| Formula | Case | Functional | Remark | Core-level O 1s binding energy (from the vacuum level of the adsorbate-free surface, calibrated to one measured line) [eV] | Core-level O 1s binding-energy shift (relative to the substrate's own line) [eV] |
|---|---|---|---|---|---|
| (101) face of alpha-cristobalite SiO₂ carrying 4.9 hydroxyls per square nanometre as single silanols | O atom (in C4H13MoN2O; bonded to H and Mo; accepting 2 H bonds from O) of the adsorbed product of the step O-Mo(NMe2)3* + H2O → O-Mo(NMe2)2(OH)* + HNMe2 (earlier: Mo(NMe2)4 binds at O-H and loses NMe2 as HNMe2), θ = 0.61 nm⁻² | HSE06 ΔSCF on r2SCAN+rVV10 geometries | its lab check passed, but had no case like this; not fully relaxed in its magnetic state; the product may have lower forms | 537.53 | -0.42 |
| bare monoclinic HfO2(001) | surface O atom (bonded to 2 Hf, and to Zn of the adsorbate; level with the adsorbate-free surface's top heavy atom; one of 2 alike) beside intact adsorbed ZnEt2, coverage 0.95 per nm² | PBEsol ΔSCF on r2SCAN+rVV10 geometries | its lab check passed, but had no case like this; the surface is metastable, as it has a lower form | 535.51 | -0.67 |